DFT results

HSE06 ΔSCF on r²SCAN+rVV10 geometries gives a Ti atom (bonded to 4 N, and to O of the surface) of intact adsorbed Ti(NMe2)4 on amorphous InGaZnO4 with 6.9 OH groups/nm² (adsorbed at a surface density of 0.86 × 10¹⁴ per cm²) (remark: its lab check passed, but had no case like this; one small patch, and a learned potential made the glass; the surface is metastable, as it has a lower form; its calibration, in a metal, may not carry over; less sure for a transition metal in a compound) a Ti 2p3/2 BE (vs. E_vac of the adsorbate-free surface, one-point calibration to experiment) of 460.76 eV.